Compound, Space group, Functional, Remark, Electron effective mass [m_e]
B1 N1, P6̄m2, LDA (VWN), "doubtful: the k-points may have missed a band edge, or a crossing of bands", 0.86